hexagonal LaBr$_{3}$ [P6$_{3}$/m, hexagonal], (0001) biaxial strain, ε = +1.2% | PBEsol | static dielectric constant 9.6